First-principles data

GaN, complex of arsenic on the nitrogen site and arsenic on the nitrogen site, charge +1, spin 1/2, about Cs symmetry, nucleus: Ga with 4 N at 1.93 to 1.95 Å, 5.05 Å from the atom with the most spin, mean of 2 alike; r2SCAN on HSE06 geometries (remark: the isotropic part lacks core polarization; in a test radical the isotropic part was over 25% off the all-electron value); isotropic hf interaction constant a of ⁶⁹Ga: 15.4 MHz; anisotropic part (A∥ − a_iso)/2 of the ⁶⁹Ga hyperfine interaction: 3.17 MHz